| Crystal | Symmetry | Case | Method | Mean distance to the nearest neighbour [Å] | Distance between the film's outermost nuclei [Å] | Shortest distance between two atoms [Å] |
|---|---|---|---|---|---|---|
| CaLa2Pt2 | P4/mbm, #127 | (1 0 0) surface plane, 4.0 Å film | r²SCAN | 2.789 | 3.362 | 2.666 |